DFT results

the reaction Ti(N(CH3)2)2Cl2* → Ti(N(CH3)2)2Cl* + Cl* on Al-terminated γ-TiAl(110) precovered with 7.3 CH3 per nm², 1.37 nm² cell by harmonic transition-state theory on RPBE//rev-vdW-DF2 (remark: the barrier may be far too high, as the path may not begin at the reactant's lowest pose; the surface itself rearranges; counts from the reactant's rearranged layer; any barrier to entering the layer is left out; may be too fast, as any rise to the separated fragments isn't counted) → log10 of the reaction probability per collision from the gas (300 °C, if the layer doesn't block it) -23.7
titanium disilicide in No. 70, Cdᵢ migration, axes a < b < c by PBEsol on r2SCAN geometries (remark: not checked against measurements) → migration barrier (along [100]) 0.86 eV, migration barrier (in all three dimensions) 1.09 eV, solution energy at the highest saddle (against bulk Cd) 5.36 eV
β-Ga₂O₃, clean (010) surface, ordered monolayer of the alcohol C8H18O (R-OH → RO* + H*, R = octyl, H* on a surface anion), 1.46 molecules per nm², 1 per cell by optB88-vdW on rev-vdW-DF2 geometries (remark: this kind of calculation missed its lab check; such changes were mostly too negative; includes a rearrangement of the surface) → change in work function on coating (the step in the vacuum level, with no band bending) -0.55 eV
CH₃OH* → CH₃O* + H* on Ru(0001) with 1.3 1,5-cyclooctadiene molecules per nm² preadsorbed, 1.59 nm² cell, cod: 1,5-cyclooctadiene by RPBE//rev-vdW-DF2 (remark: the clean surface's cell may differ in width) → energy of the transition state less that on the clean surface, both relative to the gas 0.03 eV
4H-silicon carbide, Si-on-C antisite next to a substitutional Sc impurity at the Si site (Si_{C}–Sc_{Si}), 4H polytype, charge +1, on the Si site with 4 C at 1.88 to 1.89 Å and the C site with 4 Si at 1.88 to 1.90 Å by r2SCAN (remark: such values missed their lab check) → initial-state C 1s binding-energy shift from the perfect crystal (one atom 2.9 Å from the defect's centre, the lower in value of 2 sorts there) -0.43 eV, initial-state C 1s binding-energy shift from the perfect crystal (one atom 2.9 Å from the defect's centre, the higher in value of 2 sorts there) -0.37 eV, initial-state C 1s binding-energy shift from the perfect crystal (one atom 3.0 Å from the defect's centre, the lower in value of 2 sorts there) -0.44 eV, initial-state C 1s binding-energy shift from the perfect crystal (one atom 3.0 Å from the defect's centre, the higher in value of 2 sorts there) 0.86 eV, initial-state C 1s binding-energy shift from the perfect crystal (one atom 3.1 Å from the defect's centre) 1.97 eV, initial-state C 1s binding-energy shift from the perfect crystal (one atom 3.2 Å from the defect's centre, the lower in value of 2 sorts there) 0.58 eV
3C-gallium phosphide, substitutional Te impurity at the P site next to a substitutional Si impurity at the Ga site (Te_{P}–Si_{Ga}), charge 0, C3v symmetry, local vibrational mode: the 2nd highest of 3, mostly of atoms other than the defect's Si, 2-fold degenerate, in a phonon gap by PBEsol at r2SCAN's lattice (remark: its lab check passed, but had no case like this) → harmonic wavenumber (64-site cell, one k-point) 310 cm-1
Si(111)-2×2 with adatoms plus rest atoms, clean, Si atom (in ClH2Si; bonded to 2 H and Cl, and to Si of the surface) of reacted SiH2Cl2 (split into ClH2Si (on Si) and Cl (on Si)), coverage 0.65 per nm² by PBEsol ΔSCF on r2SCAN+rVV10 geometries (remark: its lab check passed, but had no case like this; the real surface's full reconstruction is left out; other products may be lower) → core-level Si 2p3/2 binding energy (from the vacuum level of the adsorbate-free surface, calibrated to one measured line) 105.71 eV, core-level Si 2p3/2 binding-energy shift (relative to the substrate's own line) 1.49 eV
reaction Rh(C2H4)2(acac)* → Rh(CH3C(O)CHC(CH2)O)(C2H4)2* + H* on Rh(211) precovered with 7.9 O per nm², 1.78 nm² cell, acac: acetylacetonate by harmonic transition-state theory on r2SCAN+rVV10//rev-vdW-DF2 (remark: the same calculation in rev-vdW-DF2 missed its lab check on clean surfaces' barriers; the surface itself rearranges; any barrier to entering the layer is left out; the slab's lower magnetic state isn't used; may be too fast, as any rise to the separated fragments isn't counted) → log10 of the reaction probability per collision from the gas (300 °C, if the layer doesn't block it) -1.2
the reaction ZrI4* + AlCl3* → AlCl3I* + ZrI3* on Al-terminated D023-ZrAl3(110) by harmonic transition-state theory on r2SCAN+rVV10//rev-vdW-DF2 (remark: the same calculation in rev-vdW-DF2 missed its lab check on barriers) → log10 of the forward rate constant in s⁻¹ (200 °C, per site at unit coverages) -9.6, log10 of the forward rate constant in s⁻¹ (300 °C, per site at unit coverages) -5.8, log10 of the forward rate constant in s⁻¹ (400 °C, per site at unit coverages) -3.1, log10 of the backward rate constant in s⁻¹ (300 °C, per site at unit coverages) 5.0
bare Ni(111) facet, reaction N2H4 → NHNH2* + H* (dissociative adsorption), 0.83 nm² cell by r2SCAN+rVV10 → H-N distance at the transition state (a bond that the reaction breaks) 1.43 Å, lower bound on the transition state's imaginary frequency 1166 cm-1
H_i defect in amorphous In-Sc oxide, cation ratio In:Sc = 5:1, mean over sites by HSE06 + transition-state theory with r2SCAN prefactors (remark: a learned potential made the glass; not checked against measurements; only 4 of 12 sites gave a value; in r2SCAN it would probably ionise first at most sites) → log10 of the lowest-barrier hop's rate per second (charge -1, from H on metal to a hydroxyl, at 100 °C) 0.2, log10 of the lowest-barrier hop's rate per second (charge -1, from H on metal to a hydroxyl, at 250 °C) 3.9, log10 of the lowest-barrier hop's rate per second (charge -1, from H on metal to a hydroxyl, at 400 °C) 6.0
tantalum trialuminide in No. 139, D022 structure, in uniaxial strain normal to (100), lateral lattice held by r2SCAN (remark: past the first instability in r2SCAN) → distance between the Al-Al neighbours that the load stretches most (at 18% tensile strain) 2.965 Å, distance between the Al-Al neighbours that the load stretches most (at 21% tensile strain) 3.009 Å, distance between the Al-Al neighbours that the load stretches most (at 24% tensile strain) 3.054 Å, distance between the Al-Al neighbours that the load stretches most (at 27% tensile strain) 3.099 Å, distance between the Al-Al neighbours that the load stretches most (at 30% tensile strain) 3.144 Å
Si diffusion along the symmetrical [11̄0] tilt boundary (Σ = 3, (112) boundary plane) in face-centred cubic Ir by RPBE (remark: the same calculation in r2SCAN missed its lab check) → activation energy including any defect formation (along [1-10]) 2.10 eV, activation energy including any defect formation (along [11-1]) 2.57 eV
hexagonal La2O3 in P-3m1, Al on La's site next to Al on La's site, charge +1, spin 1/2, about C1 symmetry, nucleus: La with 7 O at 2.35 to 2.81 Å, 2.81 Å from the atom with the most spin, mean of 2 alike by HSE06 (remark: the isotropic part lacks core polarization) → principal ¹³⁹La hyperfine value (smallest in size) -9.51 MHz, principal ¹³⁹La hyperfine value (middle in size) -10.7 MHz, principal ¹³⁹La hyperfine value (largest in size) -13.3 MHz
N dangling bond (backed by three Ga) near the interface of Al₂SiO₅ on GaN(0001), 1.1 Å into the GaN from interface 2, the N face, (000-1), of GaN against Al2SiO5, total charge 0, reaction: N-H + H′2 → N-H′ + HH′ by HISS + transition-state theory with a kT/h prefactor (remark: one path at one site in one model; not checked against measurements) → log10 of the zero-point-corrected forward rate per second (at 125 °C) -6.7, log10 of the zero-point-corrected forward rate per second (at 400 °C) 1.5, log10 of the zero-point-corrected reverse rate per second (at 125 °C) -6.7, log10 of the zero-point-corrected reverse rate per second (at 400 °C) 1.5
SiGe (F-43m) with Be on 3.12% of the Si sites (7.3×10²⁰ cm⁻³), ordered alloy, periodic array of neutral dopants, at the undoped r2SCAN lattice, no spin-orbit coupling by TASK on r2SCAN geometries (remark: not checked against measurements) → shift of the valence band edge on doping (aligned at the host's cores) 0.196 eV, spectral weight kept by the valence band edge 95 %, share of the valence band edge on Be 2.5 %, shift of the conduction band edge on doping (aligned at the host's cores) 0.102 eV, spectral weight kept by the conduction band edge 99 %, share of the conduction band edge on Be 0.3 %
amorphous GaZnO_x (Ga/Zn = 1/5), O atom (bonded to 5 Zn at 2.01 to 2.13 Å), defect-free, quenched sample 3 by r2SCAN with semicore states (remark: such values missed their lab check; a learned potential made the glass) → quadrupole coupling C_Q of ¹⁷O 2.48 MHz
amorphous In-Ga oxide (In:Ga = 1:5), H atom (of a hydroxyl; nearest O at 0.971 and 2.19 Å; its O has Ga at 2.19 Å (which has 6 O), In at 2.25 Å (5 O), In at 2.31 Å (6 O)) at interstitial H (charge +1; as a hydroxyl; nearest metals Ga at 2.5 Å, In at 2.6 Å, Ga at 2.6 Å, In at 2.6 Å and Ga at 2.7 Å) by LAK on r2SCAN geometries (remark: such values missed their lab check, which had only other elements; a learned potential made the glass) → quadrupole coupling C_Q of ²H 0.279 MHz, field-gradient asymmetry η 0.01
the aqueous cleavage of the Si-O bond of Si(NH2)(OH)2-OSiH3 (a cluster model of silicon oxynitride) by H3PO4 with H3O⁺, 3 further explicit waters, etchant at 1 mol/L, its parts already together, associative path by ωB97M-V/SMD//B3LYP-D4 (remark: this method missed its lab check) → electronic energy of the third intermediate relative to the separated reactants (adduct) -101.2 kJ/mol, electronic energy of the fourth transition state relative to the separated reactants (Si-O breaks and H transfer) -51.5 kJ/mol, electronic energy of the fourth intermediate relative to the separated reactants (adduct) -124.2 kJ/mol, electronic energy of the fifth transition state relative to the separated reactants (H transfer) -81.6 kJ/mol, electronic energy of the fifth intermediate relative to the separated reactants (adduct) -88.3 kJ/mol, electronic energy of the sixth transition state relative to the separated reactants (Si-O breaks) -76.7 kJ/mol
β-silicon nitride, substitutional Hf impurity at the Si site next to a substitutional Ge impurity at the Si site (Hf_{Si}–Ge_{Si}), charge -1, spin 1/2, about C1 symmetry, nucleus: Si with 4 N at 1.68 to 1.78 Å, 2.89 Å from the atom with the most spin, the higher in isotropic coupling's size of 2 such by r2SCAN on HSE06 geometries (remark: this charge is never the stable one; the isotropic part lacks core polarization) → isotropic ²⁹Si hyperfine coupling a 0.14 MHz, axial ²⁹Si hyperfine coupling b (A∥ = a + 2b) -6.97 MHz
single Mo adatom on Al(111) with 0.25 ML Cu substituted into the top layer by RPBE (remark: the same calculation in r2SCAN+rVV10 missed its lab check on metal adatoms; the adatom is metastable, as it's lower once it enters or rearranges the surface; the adatom is partly embedded, or the surface buckles under it; functionals disagree on its spin; the added element's arrangement is assumed) → adsorption energy from the free atom (negative if bound) -3.383 eV
amorphous GaZnO_x (Ga/Zn = 1/1), O atom (bonded to 1 Ga and 2 Zn; to 2 Ga and 2 Zn without the defect; 3.23 Å from the defect) at interstitial H (charge -1; as a hydroxyl; nearest metals Zn at 2.2 Å, Zn at 2.5 Å, Ga at 2.7 Å, Ga at 2.8 Å and Ga at 3.0 Å) by HSE06 on r2SCAN geometries (remark: such values missed their lab check; a learned potential made the glass; metals trap two of the electrons) → quadrupole coupling C_Q of ¹⁷O -3.50 MHz
GaN (space group P6_3mc) doped with 6.1×10²⁰ cm⁻³ of Hg replacing 1.39% of the Ga atoms, periodic array of neutral dopants, at the undoped r2SCAN lattice, no spin-orbit coupling by TASK on r2SCAN geometries (remark: not checked against measurements) → calculated band gap of the undoped host 2.982 eV
the first transition state in the aqueous oxidation of the Si-Si bond of Si(OH)-Si at a corner of a ten-atom cage cut from silicon and capped with H, as on a (111) face (a cluster model of silicon) by H2O2 with HCl, 3 further explicit waters, etchant at 1 mol/L, its parts already together, multistep oxidation; at this point: Si-O forms and H transfer by ωB97M-V/SMD//B3LYP-D4 → Si-Si Wiberg bond order (bond to the leaving group) 0.92, intrinsic atomic orbital charge on the central Si 0.68 e, intrinsic atomic orbital charge on the leaving Si 0.19 e, Si-O Wiberg bond order (forming bond) 0.27
wurtzite GaN with Zn on 8.33% of the cation sites and Hf on 8.33% of the cation sites, (0001) film at +2% biaxial strain, one quasi-random Ga40Zn4Hf4N48 cell, single domain by r2SCAN (remark: the same calculation in r2SCAN+rVV10 missed its lab check) → piezoelectric constant d33,f of a clamped film (along its normal) 4.87 pm/V
amorphous GaZnO_x (Ga/Zn = 1/2), Zn atom (bonded to 4 O; 2.66 Å from the defect) at interstitial H (charge +1; as a hydroxyl; nearest metals Zn at 2.4 Å, Ga at 2.4 Å, Zn at 2.5 Å, Zn at 2.7 Å and Ga at 2.9 Å) by LAK on r2SCAN geometries (remark: such values missed their lab check; a learned potential made the glass) → quadrupole coupling C_Q of ⁶⁷Zn 25.1 MHz
clean, distorted cubic TaN(100) surface, surface Ta atom (bonded to 4 N, and to Cl of the adsorbate; 0.7 Å below the adsorbate-free surface's top heavy atom) beside reacted SiCl2 (split into ClSi (on N and Ta) and Cl (on Ta)), coverage 0.65 per nm² by r2SCAN ΔSCF on r2SCAN+rVV10 geometries (remark: its lab check passed, but had no case like this; the thin slab distorts; the surface is metastable, as it has a lower form; includes a rearrangement of the slab; the slab is probably too thin, so it may be 0.4 eV off; other products may be lower) → core-level Ta 4f7/2 binding-energy shift (relative to the substrate's own line) -0.60 eV, initial-state part of the Ta 4f7/2 shift (relative to the substrate's own line) -0.89 eV, final-state (screening) part of the Ta 4f7/2 shift (relative to the substrate's own line) 0.29 eV
complex of hydrogen with silicon-site indium close to where Si₃N₄ meets (001)-oriented Si, 3.9 Å into the Si from interface 1 by HISS (remark: one site in one model; not checked against measurements) → passivation reaction energy (negative if exothermic) exchanging atoms with H2 molecules (Fermi level at mid-gap of Si) -0.67 eV
MgO in Fm-3m, Sc on Mg's site next to a vacancy of Mg, charge +2, spin 3/2, about C2v symmetry, nucleus: Sc with 6 O at 2.05 to 2.17 Å, part of the defect, 3.57 Å from the atom with the most spin by DD-PBE0 on HSE06 geometries → net spin on the atom (in its Voronoi cell) -0.002 electrons
regular Si-Si bond with 2 added H in the interfacial region of Si₄O₅N₂ on Si(001), 0.1 Å into the amorphous Si4O5N2 from interface 2 by HSE06 (remark: one site in one model; a lower state of another sort isn't counted; not checked against measurements) → passivation reaction energy (negative if exothermic) exchanging atoms with H2 molecules (Fermi level at mid-gap of Si) 0.61 eV
amorphous InGaZnO4 (cooled at 270 K/ps), Ga atom (bonded to 4 O; to 5 O without the defect; 1.95 Å from the defect) at an O vacancy (charge +2; the missing O was bonded to 1 In and 2 Ga; nearest metals Ga at 2.0 Å, In at 2.1 Å, In at 2.8 Å, Ga at 3.0 Å and Ga at 3.1 Å) by LAK on r2SCAN geometries (remark: such values missed their lab check; a learned potential made the glass) → quadrupole coupling C_Q of ⁷¹Ga -20.0 MHz
bixbyite In2O3 in Ia-3, Ge on In's site next to N on O's site, charge +3, C1 symmetry, local vibrational mode: the highest of 2, mainly a stretch of O-N by PBEsol at r2SCAN's lattice (remark: its lab check passed, but had no case like this) → harmonic wavenumber 1105 cm-1